DFT results

## ScIn2AlN4 (Cmmm)
vdW-DF-cx results
remark: without LO-TO splitting
highest Γ-point phonon frequency: 640 1/cm

## Li7VSn (Cmmm, #65)
PBE results
enthalpy of formation: -0.02 eV/atom

## TiGe2O6 (C2, #5), -3% biaxial strain in the (010) plane
HSE06 results
calculated minimum direct band gap: 5.993 eV

## TaSiC2 (P63mc)
PBEsol results
length of lattice vector a: 3.190 Å
length of lattice vector c: 11.05 Å
ρ_calc: 7.949 g/cm3
mean distance to the closest neighbouring atom: 1.956 Å

## C15 Laves phase BaPd2 (Fd-3m, #227), +2.4% biaxial strain in the (001) plane
r2SCAN results
ρ_calc: 8.873 g/cm3
mean distance to the closest neighbouring atom: 2.971 Å
shortest bond length from Ba to its first coordination sphere: 3.258 Å
maximum first-shell bond length around barium: 3.494 Å
out-of-plane strain ε⊥ for the (001) orientation: -3.000 %

## HfZr3O8 (Amm2), at 15 GPa
WC results
effective mass of electrons: 0.76 m0

## TaMnB2 (Amm2, #38)
PET-OMat-S (machine-learned potential) results
lowest ω_opt(Γ) (< 0 if imaginary): 202.1 1/cm

## ZrSn2S3Se3 (P3m1)
rev-vdW-DF2 results
ρ_calc: 4.993 g/cm3
mean distance to the closest neighbouring atom: 2.644 Å
length of lattice vector a: 3.750 Å
length of lattice vector c: 18.07 Å
Zr-site bond length averaged over the 6 nearest neighbours: 2.639 Å